Ti₄CoAl₃ [No. 8], -0.5% isotropic strain within the (001) plane by SOGGA11 -> N(E) within ~0.2 eV of EF 0.984 states/eV per atom
InGa₄P₂N₂Sb [No. 8] by DFT-LDA -> N(E) within ~0.2 eV of EF 0.105 states/eV per atom
Hf₄FeCuP₂ [No. 6], +3% strain along the [001] axis, no transverse cell relaxation by BEEF-vdW -> N(E) within ~0.2 eV of EF 0.631 states/eV per atom
Au₆InGe [No. 139] by LAK -> N(E) within ~0.2 eV of EF 0.296 states/eV per atom
CoBi₂O₆ [No. 162] by r2SCAN meta-GGA -> N(E) within ~0.2 eV of EF 0.268 states/eV per atom, spin polarization P close to the Fermi level -93.86 %, Voigt–Reuss–Hill shear modulus 44.06 GPa, Young's modulus (Voigt–Reuss–Hill average) 118.8 GPa, elastic stiffness coefficient c11 231.2 GPa, elastic stiffness coefficient c12 155.2 GPa
Sc₂TiZnN [No. 123] by vdW-DF-C09 -> N(E) within ~0.2 eV of EF 0.496 states/eV per atom
Mo₃Al₄ [No. 139], constrained to the Fe₃Al₄ lattice by DFT-LDA -> N(E) within ~0.2 eV of EF 0.644 states/eV per atom
PuIr₃B₂ [No. 191], +2.4% isotropic strain within the (0001) plane by HSE06 hybrid DFT -> N(E) within ~0.2 eV of EF 0.248 states/eV per atom, spin polarization P close to the Fermi level 31.24 %, maximum local spin moment 5.015 Bohr magnetons, total energy per atom referenced to zero strain 24.47 meV atom⁻¹, ⟨σ∥⟩ (tension positive) 11.89 GPa